Computed values

## La$_{3}$YO$_{6}$ (space group R$\bar{3}$, #148)
r²SCAN results
mass density: 5.71 g/cc
formation energy ΔE$_{cp}$ relative to the most competing phases: 4 meV atom⁻¹
cohesive energy: 7.02 eV atom⁻¹

## BiInTe (space group Pnma, #62)
r2SCAN+rVV10 results
mass density: 7.23 g/cc
formation energy ΔE$_{cp}$ relative to the most competing phases: -13 meV atom⁻¹
cohesive energy: 2.87 eV atom⁻¹